DFT results

| Crystal | Case | Functional | net Bader charge on O in the ground state [e] | Change in O Bader charge relative to the perfect crystal [e] |
|---|---|---|---|---|
| periclase (MgO) | boron–fluorine complex (B_Mg–F_O), charge +2, atom: O with 1 B at 1.41 Å and 4 Mg at 2.19 to 2.24 Å, 1.4 Å from the defect | r2SCAN | -1.66 | 0.01 |